DFT results

PBEsol run on Pd2B in Pnnm, orthorhombic, (010) surface plane finished: work function Φ = 4.65 eV